Calculated properties

Crystal; Space group; Case; Method; Density of electronic states g(E) within roughly 0.2 eV on either side of the Fermi level [states/eV per atom]; Strain-induced change in total energy [meV per atom]; Average in-plane stress (tensile positive) [GPa]
B3 C1 Mo6; Amm2; -1% (001) biaxial strain; OFR2; 0.517; 2.994; -4.209